serrabrancaite (MnPO4·H2O) by r2SCAN+U => magnetic moment 0.00 μB per atom